Computed values

Within r2SCAN, Y2MnCoGe2C [Cm, no. 8] is found to have a formation energy per atom of -0.63 eV/atom.